Simulation summary

HSEsol+SOC gives BaSiF6(11-20) surface in R-3m (3.6 Å thick film) an electron affinity of 1.54 eV.
PBEsol predicts that Hf on the Zr site (Hf_Zr) (next to 4 Sc and 8 Zr) in Zr5Sc4 in I4/mmm (1-in-15 replacement) has a density of states within about 0.4 eV of the Fermi level of 1.369 states/eV per atom.
mBEEF gives the (001) surface of SrCa2Ir in Cmcm (9.2 Å film) a density of states within about 0.2 eV of the Fermi level of 0.461 states/eV per atom.
TM gives a neutral P interstitial (P_i) in Al4Ga2P3Sb3 in Pm (48 atoms per supercell, pure elements as reference) (remark: doubtful: it includes the strain energy of another functional's geometry) a defect formation energy of 1.89 eV.